Calculated properties

| Crystal | Case | Theory | Remark | Initial (pre-modification) average ICOHP of the surviving Ru–Ru back bonds of a lifted surface Ru that gains 3 N from the added atoms [eV] | Mean ICOHP of unbroken backbonds to Ru after surface modification (lifted surface Ru bound to 3 of the added N atoms) [eV] |
|---|---|---|---|---|---|
| initially bare Ru(10-10), after adsorbing 13.1 N per nm² | 0.92 nm² cell | r2SCAN+rVV10 | a rebuilt layer, which a real surface needn't reach; from a provisional projection; r2SCAN+rVV10's magnetism here may be an artefact | -1.76 | -1.00 |